Calculated properties

a-InGaZnO<sub>4</sub> obtained at a quenching rate of 3 K ps⁻¹, O atom (bonded to 1 In, 1 Ga and 1 Zn; 3.58 Å from the defect) at an O vacancy (charge 0; the missing O was bonded to 1 In, 1 Ga and 1 Zn; nearest metals In at 1.7 Å, Zn at 2.0 Å, Ga at 2.1 Å, Zn at 2.8 Å and Ga at 3.1 Å)
functional: LAK on r2SCAN geometries
remark: such values missed their lab check; a learned potential made the glass; it may ionize in a larger cell
quadrupole coupling C_Q of ¹⁷O: 4.74 MHz